gas-phase dissociative electron attachment e⁻ + WCl5(PMe3) → WCl4(PMe3) + Cl⁻ by B2GP-PLYP-D3(BJ)//ωB97X-D3(BJ) (remark: not checked against measurements) -> minimum energy thermochemically required for the reaction at 0 K -0.71 eV
BiF + O⁻ channel of DEA to gaseous BiOF by ωB97M-V//ωB97X-D3(BJ) (remark: not checked against measurements) -> minimum energy thermochemically required for the reaction at 0 K 1.99 eV